Simulation summary

ordered Ba₀.₅Sr₀.₅Te (P4/mmm) was studied in WC, where its cell volume per atom equals 39 Å3/atom.
Al₂ZnGeO₆ (R3) (keeping the Sc₂ZnGeO₆ lattice) was studied in DFT (PBEsol), where its min. optical phonon freq. at Γ (imag. as negative) equals 43.11 cm-1.
KBa₂SbO (P4/mmm) was studied in SCAN, where its theoretical min. direct gap equals 0.609 eV.
KAuCl₂ (R-3m) was studied in DFT (PBEsol), where its elastic stiffness constant C11 equals 11.19 GPa, its elastic stiffness constant C12 equals 8.16 GPa, its elastic stiffness constant C13 equals 10.81 GPa, its elastic stiffness constant C33 equals 24.03 GPa and its elastic stiffness constant C44 equals 0.36 GPa.
Within PBEsol+DMFT, TaNbCN (Pmm2) is found to have a max. long-lived d moment (PM state) of 0.084 Bohr magnetons, a largest instantaneous d-shell magnetic moment of 1.637 Bohr magnetons and a quasiparticle mass enhancement of 1.046.
Within DFT (PBEsol), BaAgGaSn₂ (I-4m2) (remark: without LO-TO splitting) is found to have a highest optical phonon frequency at Γ of 165 cm-1.
Ti2TaMoNb2C6 (C2) (-1.5% biaxial strain in the (001) plane, other dimensions held) was studied in DFT (PBEsol) (remark: without LO-TO splitting), where its highest optical phonon frequency at Γ equals 740 cm-1.
Within DFT (PBEsol), SrLaAg₂Sb₂ (P-3m1) is found to have a DOS within ~0.2 eV of EF of 0.384 states/eV per atom, a VRH shear modulus G of 30.76 GPa, an E_VRH of 78.17 GPa, an elastic stiffness constant C11 of 125.3 GPa, an elastic stiffness constant C12 of 49.53 GPa and an elastic stiffness constant C13 of 37.85 GPa.
ZrPd3Au2 (Cmmm) (-2% biaxial strain in the (001) plane) was studied in HSE06 hybrid DFT, where its cell volume per atom equals 16 Å3/atom.
Sr2AgAuAsPO8 (Amm2) was studied in r2SCAN meta-GGA, where its theoretical band gap equals 1.5 eV.
W2SiGe3 (Amm2) was studied in HISS+SOC, where its theoretical band gap equals 0.0 eV.
Within r2SCAN meta-GGA, TaSn (P2₁3) is found to have a DOS within ~0.2 eV of EF of 0.334 states/eV per atom.
CuMnAs (P4/nmm) (-2% biaxial strain in the (001) plane) was studied in DFT (PBEsol) (remark: not the ground state), where its magnetization M equals 0.9 μB/atom.
Within r2SCAN meta-GGA, Pb₄CdSnSe₆ (P-3m1) is found to have a min. optical phonon freq. at Γ (imag. as negative) of 25.54 cm-1.
AuPS₂ (Cm) ([001] axis strained uniaxially by +1.6%) was studied in rVV10 (remark: without LO-TO splitting), where its highest optical phonon frequency at Γ equals 623 cm-1.
ScZr3C (Pm-3m) was studied in SOGGA11, where its min. optical phonon freq. at Γ (imag. as negative) equals 127.6 cm-1.
B-type Y₂O₃ ([100]–[010] shear strain: +2.25%) was studied in r2SCAN meta-GGA, where its average nearest-neighbor distance equals 2.231 angstrom, its shortest Y–X distance (X in the first shell) equals 2.186 angstrom and its maximum first-shell Y–neighbour separation r_max equals 2.711 angstrom.
Within TPSSh, LaFClI (R3m) (-0.75% (0001) biaxial strain) is found to have a theoretical band gap of 3.9 eV.
Within DFT (PBEsol), ordered Sc₀.₅In₀.₅N (P3m1) is found to have a static k value of 13.
Within r2SCAN meta-GGA, AlBNP (Pmc2₁) is found to have a lattice parameter a of 3.223 angstrom, a lattice constant b of 5.713 angstrom, a unit cell dimension c of 5.020 angstrom, a crystal density of 2.974 g/cm³, an average nearest-neighbor distance of 1.778 angstrom and a shortest Al–X distance (X in the first shell) of 1.908 angstrom.
Within CAM-B3LYP, 3C-SiC (F-43m) (+0.5% biaxial strain in the (111) plane) is found to have a min. optical phonon freq. at Γ (imag. as negative) of 808.4 cm-1.
Cs₃TaS₂Se₂ (Fmm2) (-2% (001) biaxial strain) was studied in HSE06 hybrid DFT, where its lattice parameter a equals 10.56 angstrom, its lattice constant b equals 13.13 angstrom, its unit cell dimension c equals 9.001 angstrom, its crystal density equals 4.269 g/cm³, its average nearest-neighbor distance equals 2.746 angstrom and its shortest S–X distance (X in the first shell) equals 2.251 angstrom.
Within r2SCAN meta-GGA, NiSn₂ (Fm-3m) is found to have a cell volume per atom of 20 Å3/atom.
BiSbOS₂ (P4/nmm) was studied in HSE06+D3(BJ), where its cell volume per atom equals 20 Å3/atom.